Simulation summary

Calculations on an O atom (bonded to 3 Ga; 2.69 Å from the defect) at an O vacancy holding two H (charge 0; as two H on metals; the missing O was bonded to 3 Ga; nearest metals Ga at 1.9 Å, Ga at 2.0 Å, Ga at 2.4 Å, Ga at 3.3 Å and Ga at 3.4 Å) in amorphous gallium-zinc oxide (2:1 Ga:Zn) with HSE06 on r²SCAN geometries (remark: such values missed their lab check; a learned potential made the glass) yield a quadrupole coupling C_Q of ¹⁷O of 6.14 MHz. Calculations on the reaction RuCp2* → Ru(Cp)* + (Cp)* on Ru(10-15) with r²SCAN+rVV10//rev-vdW-DF2 (remark: the same calculation in rev-vdW-DF2 missed its lab check; DFT didn't follow the whole path) yield an activation barrier from the adsorbed reactant of 0.02 eV and an energy of the transition state relative to the gas-phase reactant of -3.80 eV. Calculations on an O atom (neighbours Ga at 1.90 Å (which has 4 O), Zn at 1.96 Å (4 O), Zn at 2.08 Å (3 O), In at 2.23 Å (5 O); 2.67 Å from the defect) at interstitial H (charge -1; as H on metal; nearest metals Zn at 1.6 Å, Zn at 1.7 Å, Ga at 3.0 Å, In at 3.1 Å and Zn at 3.1 Å) in amorphous InGaZnO4 of low density (5.24 g/cm³) with LAK ΔSCF on r²SCAN geometries (remark: not checked against measurements; a learned potential made the glass; usually not the lowest form at this charge; includes a lasting rearrangement of the glass; without the cell's charged background, about 0.2 eV higher per unit of positive charge) yield a core-level O 1s binding-energy shift (relative to its element's mean in the defect-free film) of 0.29 eV. Calculations on SiH3OC(CH3)(CHC(CH3)(O)) adsorbed on Co/Si-terminated CoSi(100) with rev-vdW-DF2 (remark: a lower, chelated state may have been missed) yield a shortest bond from adsorbate C to surface Co of 2.10 Å, a shortest bond from adsorbate O to surface Si of 1.71 Å, a shortest bond from adsorbate Si to surface Co of 2.27 Å, a shortest bond from adsorbate H to surface Co of 1.51 Å, a longest C-C bond length within the adsorbate of 1.50 Å and a longest C-O bond length within the adsorbate of 1.40 Å. With ωB97M-V//ωB97X-D3(BJ), we obtain for the gas-phase dissociative ionization e⁻ + BMe2(NHMe) → BMe2⁺ + NHMe + 2 e⁻ (remark: not checked against measurements) a thermochemical threshold energy at 0 K of 11.49 eV. With scalar-relativistic CCSD(T), we obtain for an isolated pair of neutral S and Y atoms (lowest electronic state found, spin-unrestricted) (remark: unlike r2SCAN's) a net number of unpaired spins (1.3 Å apart) of 1. With ωB97M-V//ωB97X-D3(BJ), we obtain for the gas-phase reaction SiBr3I⁻ → SiBr3⁻ + I (remark: not checked against measurements) a dissociation energy at 0 K of 1.18 eV. Calculations on HBr adsorbed on Al-terminated γ-TiAl(110) with rev-vdW-DF2 (remark: this method missed its lab check on binding energies) yield a harmonic free energy of adsorption at 10 Pa (200 °C) of 0.70 eV, a harmonic free energy of adsorption at 10 Pa (300 °C) of 0.91 eV and a harmonic free energy of adsorption at 10 Pa (400 °C) of 1.11 eV.